According to r2SCAN+rVV10, LiGaSe2 (space group Pna21) has a cohesive energy per atom of 3.55 eV/atom.
According to r²SCAN, α-hexaboron monoxide has a cohesive energy per atom of 6.43 eV/atom.
At the r2SCAN+rVV10 level, inverse spinel magnesium thioindate (space group Imma, #74) shows a cohesive energy per atom of 3.83 eV/atom.
At the r²SCAN level, cubic spinel cadmium indium oxide shows a cohesive energy per atom of 4.16 eV/atom.
At the r²SCAN level, CuCd(SeO₃)₂ (space group P2₁/c, #14) shows a cohesive energy per atom of 3.65 eV/atom.
According to r2SCAN+rVV10, CsCl-type RuGa has a cohesive energy per atom of 5.20 eV/atom.
At the diffusion Monte Carlo level, chiolite Na₅Al₃F₁₄ (on the r2SCAN structure) shows a cohesive energy per atom of 4.87 eV/atom.
At the r2SCAN+rVV10 level, Ta2AlC MAX phase (space group P63/mmc) shows a cohesive energy per atom of 7.63 eV/atom.
According to r²SCAN, α-lithium iridate has a cohesive energy per atom of 4.66 eV/atom.
At the r²SCAN level, cubic trihafnium tetranitride (space group I4̄3d, #220) shows a cohesive energy per atom of 7.25 eV/atom.
At the r²SCAN level, rock-salt cerium monosulfide shows a cohesive energy per atom of 5.82 eV/atom. In the lab, it shows a cohesive energy of 288.83 kcal/mol.
At the RPA level, CsCl-type TlBr (space group Pm-3m) (on the r2SCAN+rVV10 structure) shows a cohesive energy per atom of 2.68 eV/atom. In the lab, it shows a cohesive energy of 111.5 kcal/mol (experimental atomization energy per formula unit).
According to r²SCAN, rhombohedral germanium(II) telluride has a cohesive energy per atom of 3.10 eV/atom. As measured, it has a cohesive energy of 589 kJ/mol (heats of formation).
According to r2SCAN+rVV10, RbInS₂ (space group C2/c, #15) has a cohesive energy per atom of 3.58 eV/atom.
According to r²SCAN, hashemite (barium chromate(VI)) has a cohesive energy per atom of 5.38 eV/atom.
At the RPA level, alpha-tin(II) oxide (space group P4/nmm, #129) (on the r2SCAN+rVV10 structure) shows a cohesive energy per atom of 4.29 eV/atom. Experimentally, it has a cohesive energy of 833 kJ/mol (heats of formation).